{"formula": "aqueous-phase ligand exchange [Cr(NO3)(H2O)5]²⁺ + NO3⁻ → [Cr(NO3)2(H2O)4]⁺ + H2O", "case": "ligand, in any protonation state: nitrate", "xc": "ωB97M-V/SMD//B3LYP-D4 with no outer waters", "remark": "this method missed its lab check; the method's mean absolute error on like measurements is 9.3 log units", "base-10 logarithm of the binding constant K at 25 °C": 3.3, "standard-state reaction Gibbs free energy (25 °C) [kJ mol⁻¹]": -19.1}
{"formula": "amorphous HfO2 with 6.7 OH per nm²", "case": "Si atom (bonded to 3 Cl and Si, and to 2 O of the surface) of intact adsorbed Si2Cl6, coverage 0.84 per nm²", "xc": "r²SCAN+rVV10", "remark": "one small patch, and a learned potential made the glass; at best metastable, as a reacted form is lower", "length of the shortest silicon–chlorine bond [Å]": 2.21, "largest bonded Si–Cl distance [Å]": 2.38, "bond length d(Si-Si) [Å]": 2.37, "min. Si-O bond length (to surface) [Å]": 1.76, "max. Si-O bond length (adsorbate-substrate) [Å]": 1.81, "vertical distance above the highest heavy atom of the adsorbate-free surface [Å]": 0.1}
{"formula": "HZO", "sg": "Pc, monoclinic", "case": "Sc_Hf–V_O center, polar orthorhombic phase, Hf and Zr in alternate (001) planes, charge 0, spin 1/2, on the O site with 2 Hf and 1 Zr at a mean 2.11 Å, about C1 symmetry, nucleus: Sc with 6 O at 2.11 to 2.29 Å, part of the defect, 3.91 Å from the atom with the most spin", "xc": "PBEsol on HSE06 geometries", "remark": "not checked against measurements", "eQV_zz/h at the ⁴⁵Sc nucleus [MHz]": -24.2}
{"formula": "missing O atom with H added, near the boundary of amorphous HfO2 on amorphous InGaZnO4", "case": "6.3 Å into the a-InGaZnO4 from interface 1", "xc": "hybrid DFT (HSE06)", "remark": "one site in one model; includes a wider rearrangement of the stack; the passivant doesn't stay bonded at the defect; its depth differs with its charge; not checked against measurements", "dissociation energy for release of a free H atom, EF = E_CBM of a-InGaZnO4 [eV]": 2.90}
{"formula": "indium(III) nitride", "case": "Mo_In center, q = +3, defect density 1×10²⁰ cm⁻³, without phonon-carrier scattering, orientational average", "xc": "PBEsol (partly with r²SCAN force constants) + T-matrix and Boltzmann transport", "remark": "the same calculation in r2SCAN missed its lab check on dopants that give free carriers; the defect's scattering is probably a little low; the change in the bonds probably reaches beyond the atoms calculated; from a small supercell, whose images affect the defect strongly; the host's gap nearly or wholly closes in this functional", "κ_lat(200 K) [W/m·K]": 72.2, "κ_lat(400 K) [W/m·K]": 39.3, "κ_lat(600 K) [W/m·K]": 27.7}
{"formula": "the reaction Ir(C2H4)(Cp)* → Ir(Cp)* + C2H4* on Ir(211)", "xc": "harmonic transition-state theory on r²SCAN+rVV10//rev-vdW-DF2", "remark": "the same calculation in rev-vdW-DF2 missed its lab check on barriers; an adsorbate's ring lies on the surface, and has nearly left its metal", "log10(k1/s⁻¹), forward step, T = 200 °C": 11.3, "log10(k1/s⁻¹), forward step, T = 300 °C": 11.7, "log10(k1/s⁻¹), forward step, T = 400 °C": 12.0}
{"formula": "amorphous SiO2 with 4.1 F per nm²", "case": "etch step (*O)3SiF + ClF3(g) → (*O)2SiF2 + *OClF2 (ClF3 breaking the Si-O back bond), at the Si that starts bonded to F at 1.56, O at 1.61, O at 1.62 and O at 1.64 Å, whose 1.64 Å bond breaks, 1.45 nm² cell", "xc": "transition-state theory on r²SCAN+rVV10", "remark": "this method missed its lab check on barriers; a lower path may exist; one patch of a glass that a learned potential made; one site of one small amorphous model; the surface is metastable, as it has a lower form", "log10 of the forward rate per vacant site (s⁻¹) from the gas at a reactant partial pressure of 1 Torr and 25 °C": -5.2, "log10 of the forward rate per vacant site (s⁻¹) from the gas at a reactant partial pressure of 1 Torr and 250 °C": -2.8, "log10 of the forward rate per vacant site (s⁻¹) from the gas at a reactant partial pressure of 1 Torr and 600 °C": -1.3, "log10 of the rate constant in s⁻¹ for reaction from the adsorbed state at 25 °C": -2.3, "log10 of the rate constant in s⁻¹ for reaction from the adsorbed state at 250 °C": 3.6, "log10 of the rate constant in s⁻¹ for reaction from the adsorbed state at 600 °C": 6.8}
{"formula": "bare Cu(110)", "case": "etch step CH3F(g) → CH3 (on 2 Cu) + F (on 2 Cu) (CH3F breaking its C-F bond), 1.08 nm² cell", "xc": "RPBE//r²SCAN+rVV10", "remark": "not checked against measurements", "reactant adsorption energy before reaction (negative means binding) [eV]": 0.17, "ΔE from the separated reactants to the product [eV]": -0.30, "ΔE of the same dissociation (separated reactants → most stable product found, not necessarily bonded as written) [eV]": -0.52}
{"formula": "reaction Ni(PF3)* → Ni* + PF3* on Ni/Si-terminated NiSi(010) (axes b < a < c)", "xc": "harmonic transition-state theory on optB88-vdW//rev-vdW-DF2", "remark": "the same calculation in rev-vdW-DF2 missed its lab check on barriers; the surface itself rearranges; no saddle, as the path falls straight to the products", "log10(k1/s⁻¹), forward step, T = 200 °C": 7.4, "log10(k1/s⁻¹), forward step, T = 300 °C": 8.2, "log10(k1/s⁻¹), forward step, T = 400 °C": 8.8, "log10(k_rev/s⁻¹) at 300 °C, per site at unit coverages": 12.1}
{"formula": "amorphous In-Ga oxide (In:Ga = 2:1)", "case": "O atom (bonded to 4 In; 3.44 Å from the defect) at an O vacancy holding one H (charge +1; as H on metal; the missing O was bonded to 1 In and 2 Ga; nearest metals Ga at 1.9 Å, Ga at 2.5 Å, In at 2.6 Å, In at 2.9 Å and Ga at 3.6 Å)", "xc": "DFT (r2SCAN)", "remark": "not checked against measurements; a learned potential made the glass; without the cell's charged background, about 0.2 eV higher per unit of positive charge; with the core hole its sign may differ", "initial-state ΔBE(O 1s) vs. the O mean in the defect-free film [eV]": 0.22, "initial-state ΔBE(O 1s) vs. the same atom without the defect [eV]": -0.15}
{"formula": "amorphous In-Ga-Zn oxide (In:Ga:Zn = 3:1:1)", "case": "In atom (bonded to 5 O; 3.46 Å from the defect) at interstitial H (charge -1; as H on metal; nearest metals In at 1.8 Å, In at 1.9 Å, In at 3.1 Å, In at 3.3 Å and Ga at 3.4 Å)", "xc": "DFT (r2SCAN)", "remark": "such values missed their lab check, which had only other elements; a learned potential made the glass; usually not the lowest form at this charge", "¹¹⁵In C_Q [MHz]": 113, "EFG asymmetry parameter η": 0.42}
{"formula": "rhombohedral perovskite LAO", "case": "W_La center", "xc": "hybrid DFT (HSE06)", "zero-phonon transition energy for hole capture by the q = 0 defect [eV]": 3.91, "reorganization energy for hole capture by the q = 0 defect [eV]": 0.95, "avg. phonon energy (h⁺ capture at q = 0) [meV]": 65, "lower limit of the Huang-Rhys parameter for hole capture at q = 0": 14.7, "classical nonradiative hole-trapping barrier (defect charge 0 before capture) [eV]": 2.31, "PL peak position for radiative hole capture by the 0 charge state [eV]": 2.96}
{"formula": "aqueous conversion of [Cu(C2H4NO2)2(H2O)2] (octahedral, doublet, ligand bound by 2 amine N and 2 carboxyl O) to [Cu(C2H4NO2)2(H2O)] (square pyramidal, doublet, ligand bound by 2 amine N and 2 carboxyl O)", "case": "balanced by liquid water; ligand, in any protonation state: glycinate", "xc": "ωB97M-V/SMD//B3LYP-D4 with 12 explicit outer waters and a learned potential's vibrations", "remark": "not checked against measurements; unsure by about 10 kJ/mol", "standard ΔG at 25 °C [kJ mol⁻¹]": 10.0}
{"formula": "gaseous Zn(dmp)2", "case": "name: bis(3-dimethylaminopropyl)zinc", "xc": "ωB97M-V without VV10//ωB97X-D3(BJ)", "total dipole moment [D]": 2.86}
{"formula": "COH adsorbed on Al-terminated Ni2Al3(10-11)", "xc": "rev-vdW-DF2", "Bader net charge Q_ads [e]": -2.26, "ΔΦ upon adsorption (1 adsorbate per 1.21 nm²) [eV]": 0.03, "highest harmonic vibrational frequency of the adsorbate [cm-1]": 3608}
{"formula": "amorphous In-Ga-O with In:Ga = 1:5", "case": "O atom (bonded to 4 Ga at 1.92 to 2.10 Å), no defects, quench #7", "xc": "DFT (r2SCAN)", "remark": "such values missed their lab check; a learned potential made the glass", "¹⁷O quadrupole coupling C_Q (eQV_zz/h) [MHz]": -2.89, "EFG asymmetry parameter η": 0.66}
{"formula": "amorphous phase of In-Ga-Zn-O with 1:1:4 cation stoichiometry", "case": "Zn atom (neighbours O at 1.83, 2.02, 2.07 and 2.07 Å; nearest metal Zn at 2.60 Å; 2.44 Å from the defect) at interstitial H (charge +1; as a hydroxyl; nearest metals Zn at 2.4 Å, Zn at 2.4 Å, Zn at 2.5 Å, Zn at 2.7 Å and In at 2.7 Å)", "xc": "r²SCAN ΔSCF", "remark": "not checked against measurements; a learned potential made the glass; without the cell's charged background, about 0.2 eV higher per unit of positive charge", "Zn 2p chemical shift in binding energy, referenced to the average of all Zn sites in the defect-free film [eV]": 0.55}
{"formula": "Rh in place of one Si atom in the top plane of the Ru/Si-terminated CsCl-type RuSi(110) surface", "xc": "rev-vdW-DF2", "remark": "this method missed its lab check on pure metals", "E_f(Rh_Si) with respect to solid Rh and Si [eV]": 1.86, "energy of the impurity at this site relative to the same kind of site 4.2 Å deep (negative means more stable here) [eV]": -0.30}
{"formula": "Hf(CH3OH)(MeCp)2(NH2) adsorbed on Hf/N-terminated HfN(100)", "xc": "RPBE//rev-vdW-DF2", "remark": "the same calculation in rev-vdW-DF2 missed its lab check; some starts fell apart, so it may be short-lived", "formation energy E_f with respect to solid hafnium and gaseous CH4, H2O, NH3 and H2 [eV]": 14.19}
{"formula": "gas-phase dissociation WMe5 → WMe4 + CH3", "xc": "CCSD(T)//ωB97X-D3(BJ)", "remark": "not checked against measurements", "bond strength (BDE, 0 K) [eV]": 1.80}
{"formula": "initially clean W(110) after adsorption of 3.5 I atoms per nm²", "case": "reaction 1/2 I2(g) → I(surface), A = 0.85 nm² per surface cell", "xc": "r²SCAN+rVV10", "remark": "this method missed its lab check", "mean differential reaction energy over the range from zero to this coverage [eV]": -2.73, "mean energy of reaction for raising the coverage from 1.2 per nm² to this value [eV]": -2.71}
{"formula": "6-atom Mg cluster on clean Ge(100), p(2×2) asymmetric-dimer reconstruction", "case": "unreacted on the surface", "xc": "DFT (PBEsol)", "remark": "the same calculation in r2SCAN+rVV10 missed its lab check; an atom lies within the surface; may include a change of the surface itself; a larger cell may hold a lower, longer shape; rests on an intact structure that is metastable against reacting with the surface; the flat form isn't level", "relative energy of the upright or heaped isomer with respect to the flat-lying isomer [eV]": 0.64}
{"formula": "Si(110) slab with H atoms on the remaining surface sites", "case": "band of the Si-H stretch of SiH bonded to Ge and two Si (one mode per cell) at the reacting site after the step PH3(g) → PH2* + H* (at two bonded surface atoms (bare Ge and bare Ge)), A_cell = 1.3 nm²", "xc": "rev-vdW-DF2", "remark": "the product may have lower forms", "harm. freq. [cm-1]": 2071}
{"formula": "reaction Co(iPr-amd)2* + O* → Co(CH3CH(CH2)NC(CH3)NCH(CH3)CH3)(iPr-amd)* + OH* on Co(0001)", "case": "iPr-amd: N,N'-diisopropylacetamidinate", "xc": "harmonic transition-state theory on optB88-vdW//rev-vdW-DF2", "remark": "the same calculation in rev-vdW-DF2 missed its lab check on barriers", "log10(kf/s⁻¹) at 200 °C, per site at unit coverages": 1.6, "log10(kf/s⁻¹) at 300 °C, per site at unit coverages": 3.5, "log10(kf/s⁻¹) at 400 °C, per site at unit coverages": 4.9, "log10(k_rev/s⁻¹) at 300 °C, per site at unit coverages": 4.0}
{"formula": "β-ZrF4(100)", "case": "ligand transfer F* + SiCl(CH3)3 → Cl* + SiF(CH3)3, which hands Cl to a top Zr atom (originally bonded to 6 F), 1.54 nm² cell", "xc": "r²SCAN+rVV10", "remark": "this method missed its lab check on barriers; a lower path may exist; a more strongly bound state lies off this path", "overall activation barrier including product desorption (maximum energy increase from any state to a subsequent one) [eV]": 1.00}
{"formula": "pristine (0001) facet of α-phase Al2O3", "case": "Cl atom (in Cl2OW; bonded to W) of reacted WOCl4 (split into Cl2OW (on Al and O) and 2 × Cl (on Al)), adsorbed at a surface density of 0.73 × 10¹⁴ per cm²", "xc": "PBEsol ΔSCF on r²SCAN+rVV10 geometries", "remark": "its lab check passed, but had no case like this; other products may be lower; less sure, as electrons probably drifted into a level that the hole pulls down", "Cl 2p3/2 binding energy (referenced to the vacuum level of the adsorbate-free surface, calibrated to one measured line) [eV]": 204.38}
{"formula": "bulk CuO", "sg": "P21/c", "case": "etch reaction CuO(s) + 2 H(Me2amd)(g) → Cu(Me2amd)2(g) + H2O(g) (Me2amd = N,N'-dimethylacetamidinate)", "xc": "r²SCAN+rVV10", "remark": "r2SCAN+rVV10 distorts this crystal's cell", "overall reaction energy per removed atom [eV]": 1.25}
{"formula": "amorphous InGaZnO4 with 6.9 OH/nm²", "case": "those unreacted O-H bonds that were held in place (5 per cell) around the step O-Si(SiCl3)Cl2* + H2O → O-Si(SiCl3)Cl(OH)* + HCl (earlier: Si2Cl6 binds at O-H and loses Cl as HCl; SiCl3 = trichlorosilyl), A_cell = 1.2 nm²", "xc": "finite-field PBEsol", "remark": "not checked against measurements; one small patch, and a learned potential made the glass; another conformer than in r2SCAN+rVV10; the product may have lower forms; each bond is taken as a local mode", "sum of the infrared intensities of their stretching vibrations after the step, for light polarized along the surface normal [km/mol]": 69}
{"formula": "amorphous In-Zn-O with In:Zn = 2:1", "case": "In atom (bonded to 4 O and 2 H; to 5 O without the defect; 1.85 Å from the defect) at an O vacancy holding two H (charge 0; as two H on metals; the missing O was bonded to 3 In and 1 Zn; nearest metals In at 2.0 Å, In at 2.1 Å, In at 2.4 Å, Zn at 2.7 Å and In at 3.3 Å)", "xc": "LAK on r²SCAN geometries", "remark": "such values missed their lab check, which had only other elements; a learned potential made the glass", "¹¹⁵In C_Q [MHz]": 109}
{"formula": "a single Mo adatom at a B step (with a triangular microfacet) of Re(0001)", "xc": "DFT (PBEsol)", "remark": "the same calculation in r2SCAN+rVV10 missed its lab check on barriers", "diffusion barrier for hops on the terrace above the step [eV]": 0.345, "step-edge diffusion barrier (hopping along the step's foot) [eV]": 0.299, "Ea for step descent by hopping (initial state at the upper step edge) [eV]": 1.423, "EES (hopping), descent saddle relative to terrace saddle [eV]": 1.116, "energy barrier for an adatom at the upper step edge to descend by exchange with a step-edge atom [eV]": 0.910, "EES (exchange), descent saddle relative to terrace saddle [eV]": 0.603}
{"formula": "fluorinated MgO(111), with 13.1 F per nm²", "case": "reaction Mg* + 2 F* + 2 HCl(g) → Mg vacancy + MgCl2(g) + 2 HF(g) at a top Mg atom (originally bonded to 3 O and 3 F), A = 1.22 nm² per surface cell", "xc": "r²SCAN+rVV10", "remark": "this method missed its lab check on which materials etch", "overall reaction energy per removed atom [eV]": 6.74}
{"formula": "hexagonal lanthana", "sg": "P-3m1, trigonal", "case": "Bi_La center, total magnetic moment 0 μB for q = 0 and 1 μB for q = -1, metastable configuration at q = 0", "xc": "DFT (r2SCAN)", "remark": "one charge is never the lowest (negative U); the host also self-traps holes; such values missed their lab check", "full width at half maximum of the emission band at 0 K for hole capture at charge -1 [eV]": 0.44}